ωB97M-V//ωB97X-D3(BJ) run on the gas-phase dissociation InMeEt⁺ → InEt⁺ + CH3 (remark: not checked against measurements) finished: E_diss at 0 K = 2.39 eV
ωB97M-V//ωB97X-D3(BJ) run on the gas-phase dissociation RhCp(cod)⁺ → Rh(cod)⁺ + Cp, cod: 1,5-cyclooctadiene (remark: not checked against measurements) finished: E_diss at 0 K = 3.38 eV
ωB97M-V//ωB97X-D3(BJ) run on gas-phase reaction WSCl2⁻ → WCl2⁻ + S (remark: not checked against measurements; a ground state's spin is unsure) finished: E_diss at 0 K = 5.41 eV
ωB97M-V//ωB97X-D3(BJ) run on gas-phase fragmentation of precursor ion [Ni(O2CH)]⁻ to product ion [O2CH]⁻ by neutral loss of Ni (remark: not checked against measurements; a ground state's spin is unsure) finished: E_diss at 0 K = 1.51 eV
ωB97M-V//ωB97X-D3(BJ) run on gas-phase dissociation Ti(OtBu)3⁺ → Ti(OtBu)2 + OtBu⁺ (rearranged) (remark: not checked against measurements) finished: E_diss at 0 K = 4.20 eV
ωB97M-V//ωB97X-D3(BJ) run on gas-phase dissociation Ni(NH3)⁻ (in loosely held pieces) → Ni⁻ + NH3 (remark: not checked against measurements) finished: E_diss at 0 K = 0.23 eV
ωB97M-V//ωB97X-D3(BJ) run on SnF2Cl2⁺ → F⁺ + SnFCl2 in the gas phase (remark: not checked against measurements) finished: E_diss at 0 K = 10.05 eV
ωB97M-V//ωB97X-D3(BJ) run on the gas-phase dissociation nBuNH2⁺ → CH3CH2CH2CHNH2 + H⁺, parent molecule: butylamine (remark: not checked against measurements) finished: E_diss at 0 K = 8.77 eV
ωB97M-V//ωB97X-D3(BJ) run on gas-phase dissociation GaCl2(OMe)⁺ → GaCl(OMe)⁺ + Cl (remark: not checked against measurements) finished: E_diss at 0 K = 1.97 eV
ωB97M-V//ωB97X-D3(BJ) run on (SiCl3)2O⁺ → Cl⁺ + SiCl3OSiCl2 in the gas phase, parent molecule: hexachlorodisiloxane (remark: not checked against measurements) finished: E_diss at 0 K = 7.00 eV
ωB97M-V//ωB97X-D3(BJ) run on gas-phase dissociation BBr3(SMe2)⁻ (in loosely held pieces) → BBr3⁻ + Me2S (remark: not checked against measurements) finished: E_diss at 0 K = 0.99 eV
ωB97M-V//ωB97X-D3(BJ) run on the gas-phase dissociation iPr-fmd⁻ → CH3CHNCHNCH(CH3)2 + CH3⁻, parent molecule: the neutral radical of the N,N'-diisopropylformamidinato ligand (remark: not checked against measurements) finished: E_diss at 0 K = 3.02 eV
ωB97M-V//ωB97X-D3(BJ) run on the gas-phase dissociation WH2F2⁺ → WHF2⁺ + H (remark: not checked against measurements) finished: E_diss at 0 K = 2.90 eV
ωB97M-V//ωB97X-D3(BJ) run on gas-phase dissociation BMe2Et⁺ → BMe2 + C2H5⁺ (remark: not checked against measurements) finished: E_diss at 0 K = 3.00 eV
ωB97M-V//ωB97X-D3(BJ) run on the gas-phase dissociation HfHCl3⁺ → HfHCl2⁺ + Cl (remark: not checked against measurements) finished: E_diss at 0 K = 2.25 eV
ωB97M-V//ωB97X-D3(BJ) run on gas-phase dissociation SiH2(NsBu2)⁺ → SiH(NsBu2) + H⁺ (remark: not checked against measurements) finished: E_diss at 0 K = 9.64 eV